Simulation summary

compound, case, method, strain energy per atom [meV atom⁻¹], "uniaxial stress (+ tensile, − compressive) [GPa]"
gurimite (Ba3O8V2), uniaxially strained by -0.75% along [1-100], r2SCAN+D3(BJ)-ATM+SOC, 0.237, -0.643